Computed values

orthorhombic MoB by r2SCAN, from the optical spectrum -> plasma energy of the free electrons 6.86 eV